ScTa5C4 (C2/m) was studied in r2SCAN, where its interband contribution to ε2 at 0.5 eV equals 36, its interband contribution to ε2 at 0.75 eV equals 31, its interband contribution to ε2 at 1 eV equals 28, its interband contribution to ε2 at 1.25 eV equals 26, its interband contribution to ε2 at 1.5 eV equals 24 and its interband contribution to ε2 at 2 eV equals 20.
MoW3V6 (P21/m) was studied in r2SCAN, where its bare plasma frequency ωpl equals 5.21 eV, its vF,rms equals 4.16 ×10⁵ m/s, its bulk resistivity × electron mean free path equals 8.70 ×10⁻¹⁶ Ω m², its minimum plasma frequency equals 4.80 eV, its largest principal value of ωp equals 5.47 eV and its electrical resistivity times electron mean free path (ρ·λ) for transport along the best axis equals 7.92 ×10⁻¹⁶ Ω m².
Within r2SCAN+U, MoSnGaO6 (P42nm) is found to have a shear modulus μ of 111 GPa, a Young modulus of 286 GPa, a Poisson's ratio σ of 0.29, a crystal density of 6.35 g/cm³, a bulk modulus of 225 GPa and a Ranganathan–Ostoja-Starzewski anisotropy index of 1.0.
Within r2SCAN+rVV10, Bi6Au3Pt (P21/c) is found to have a heat of formation of 0.0 eV atom⁻¹.
Within r2SCAN+rVV10, PtAuTe4 (C2/m) is found to have an average Bader charge of Pt of -0.43 e, an average Bader charge of Au of -0.30 e and an average Bader charge of Te of 0.18 e.
FeMnVGe (F-43m) was studied in HSE06, where its calculated lowest direct bandgap equals 1.33 eV, its calculated band gap in the presence of spin-orbit coupling equals 0.74 eV and its calculated minimum vertical band gap in the presence of SOC equals 1.31 eV.
Within r2SCAN, AuAg2F6 (P21/c) is found to have a heat of formation of -1.2 eV atom⁻¹.
Within r2SCAN, Cs2NaFeH6 (P-3m1) is found to have a hole effective mass in the ab plane of 48 m_0.